First-principles data

IrGe in F-43m; DFT (PBEsol) (remark: without LO-TO splitting); highest-frequency Γ mode without LO–TO splitting 270 cm^-1
In2Fe5Cr in I4/mmm; r2SCAN meta-GGA (remark: doubtful; without LO-TO splitting); highest-frequency Γ mode without LO–TO splitting 253 cm^-1
Sn2Ge5S7 in R-3m; PET-OMAD-S (machine-learned potential) (remark: without LO-TO splitting); highest-frequency Γ mode without LO–TO splitting 243 cm^-1
chalcopyrite GaLiSe2; PET-MAD-S 1.6+D3(BJ) (machine-learned potential) (remark: without LO-TO splitting); highest-frequency Γ mode without LO–TO splitting 358 cm^-1
ZnCa2Sb2 in C2/m; DFT (PBEsol) (remark: without LO-TO splitting); highest-frequency Γ mode without LO–TO splitting 205 cm^-1
hexagonal La2O2S in P-3m1, +1.5% biaxial strain in the (0001) plane; DFT (PBEsol) (remark: without LO-TO splitting); highest-frequency Γ mode without LO–TO splitting 412 cm^-1
Ti3Co2Cu in P-3m1; EAM (force field) (remark: without LO-TO splitting); highest-frequency Γ mode without LO–TO splitting 270 cm^-1
TaAu5 in P-62m; PET-OMat-S (machine-learned potential) (remark: without LO-TO splitting); highest-frequency Γ mode without LO–TO splitting 148 cm^-1
Bi3Mg4K in R-3m; MACE-MPA-0 (machine-learned potential) (remark: without LO-TO splitting); highest-frequency Γ mode without LO–TO splitting 245 cm^-1
Ga2Co3Ni3 in Pmmm; MACE-MPA-0 (machine-learned potential) (remark: without LO-TO splitting); highest-frequency Γ mode without LO–TO splitting 239 cm^-1
Ba10N4SeS3 in P1; DFT (PBEsol) (remark: without LO-TO splitting); highest-frequency Γ mode without LO–TO splitting 381 cm^-1
Hg5Se3Te2 in Imm2; SevenNet-l3i5 (machine-learned potential) (remark: without LO-TO splitting); highest-frequency Γ mode without LO–TO splitting 155 cm^-1
AlIrLu in P-62m, -1.2% biaxial strain in the (0001) plane; PET-OMAD-S (machine-learned potential) (remark: without LO-TO splitting); highest-frequency Γ mode without LO–TO splitting 360 cm^-1
Fr3HBr2 in P-3m1; HSEsol (remark: without LO-TO splitting); highest-frequency Γ mode without LO–TO splitting 534 cm^-1
LaZnSrBaTe4 in P2/m; PET-OMat-S (machine-learned potential) (remark: without LO-TO splitting); highest-frequency Γ mode without LO–TO splitting 136 cm^-1
Sr2CuPBi in P21/m; MACE-MPA-0 (machine-learned potential) (remark: without LO-TO splitting); highest-frequency Γ mode without LO–TO splitting 336 cm^-1